Within DFT-HSE06, an O vacancy close to the o-HfO₂(100)/a-SiO₂ heterointerface (2-coordinated site (all Si) in amorphous SiO₂, 3.3 Å away from interface 2) (remark: one site in one model; a metastable level; this method missed its lab check; includes rebonding) is found to have a vertical +1→0 CTL above the VBM of o-HfO₂ of 3.15 eV, a reorganisation energy released in charge state 0 after vertical charge transition from +1 of 2.32 eV and an offset ΔQ of the potential energy minima in the configuration coordinate diagram, +1/0 of 3.5 amu^½ Å.